DFT results

triclinic Sn3Si2C4Ge [P1, #1] by HSE (remark: doubtful: it includes the strain energy of another functional's geometry) => ΔH_mix relative to Si5C4Ge (I-4) and Sn5C4Ge (I-4) 36.55 meV per atom